MgTaVO6 (space group Cm) was studied in mBJ (remark: doubtful), where its effective mass of electrons equals 2.77 mₑ. BaF2 (space group P63/mmc) (at 16 GPa) was studied in DFT (LDA), where its effective mass of electrons equals 0.48 mₑ. C18H4Cl4As4S4 (space group P-1) (uniaxial strain ε = -3% along [001]) was studied in r²SCAN+D4, where its effective mass of electrons equals 2.12 mₑ. Cs4Ag2AsBi (space group Amm2) was studied in DFT-r2SCAN, where its effective mass of electrons equals 0.28 mₑ.